Crystal; System; Theory; Remark; Result
OH-terminated m-ZrO2(-111) (4.5 bridging OH nm⁻²); "O atom (bonded to C; accepting an H bond from O) of intact adsorbed RuCpEt(CO)2, surface coverage 0.75 nm⁻²"; r2SCAN+rVV10; -; "d(O–C) 1.16 Å; accepted H-bond length (H···acceptor, O donor) 1.92 Å; Δz above the uppermost heavy atom of the adsorbate-free surface 1.0 Å"
bare θ-TaN(0001), ending in Ta; "O atom (in C6MoO6; bonded to C, and to 2 Ta of the surface; one of 2 alike) of reacted Mo(CO)6 (split into C5MoO5 (on Ta) and CO (on Ta)), surface coverage 1.12 nm⁻²"; r2SCAN+rVV10; "the surface is metastable, as it has a lower form; other products may be lower"; "d(O–C) 1.31 Å; d_min(O_ads–Ta_surf) 2.27 Å; distance from O to the farthest surface Ta atom bonded to it 2.30 Å; Δz above the uppermost heavy atom of the adsorbate-free surface 1.8 Å"
bare (001) surface of C54-TiSi2; O atom (bonded to C, and to Si and Ti of the surface) of intact adsorbed HCHO, surface coverage 0.64 nm⁻²; r2SCAN+rVV10; "the thin slab distorts; the surface is metastable, as it has a lower form"; "d(O–C) 1.44 Å; length of the O-Si bond to the substrate 1.80 Å; length of the O-Ti bond to the substrate 2.24 Å; Δz above the uppermost heavy atom of the adsorbate-free surface 1.4 Å"
bare Cu(111) surface; "O atom (in CO; bonded to C; one of 2 alike) of the adsorbed product of the step Co(C5H5)(CO)* → Co(C5H5)* + CO* (earlier: CoCp(CO)2 dissociates at its bond to CO), surface coverage 1.14 nm⁻²"; r2SCAN+rVV10; "may be in another magnetic state; the product may have lower forms"; "d(O–C) 1.17 Å; Δz above the uppermost heavy atom of the adsorbate-free surface 2.6 Å"
(-111)-oriented monoclinic HfO2 after surface hydroxylation (2.3 × 10¹⁴ terminal and 2.3 × 10¹⁴ bridging OH groups/cm²); "O atom (in C4H11O3Si; bonded to C and Si, and to Hf of the surface; one of 2 alike) of the adsorbed product of the step O-Si(OEt)3* + H2O → O-Si(OH)(OEt)2* + EtOH (earlier: Si(OEt)4 binds at O-H and loses OEt as EtOH), surface coverage 0.76 nm⁻²"; r2SCAN+rVV10; the product may have lower forms; "d(O–C) 1.45 Å; d(O–Si) 1.72 Å; length of the O-Hf bond to the substrate 2.25 Å; Δz above the uppermost heavy atom of the adsorbate-free surface 0.3 Å"
hydroxylated α-Al2O3(0001) slab carrying 15.3 bridging OH groups per square nanometer of surface; "O atom (in a molecule with no bond to the surface; bonded to C; accepting 2 H bonds from O) of intact adsorbed benzaldehyde, surface coverage 0.73 nm⁻²"; r2SCAN+rVV10; -; "d(O–C) 1.22 Å; minimum H-to-acceptor distance in H-bonds accepted from oxygen donors 1.93 Å; Δz above the uppermost heavy atom of the adsorbate-free surface 2.5 Å"